Task: estimate the r2SCAN+D3(BJ) result for monoclinic PtNbS2Se2 (Pm, #6) (pressurized to 2 GPa).
Answer: lattice constant a 5.703 Å, lattice constant b 3.494 Å, lattice constant c 5.894 Å, density 7.213 g/cm³, mean distance to the nearest neighbour 2.451 Å and shortest distance from Pt to its first shell of neighbours 2.400 Å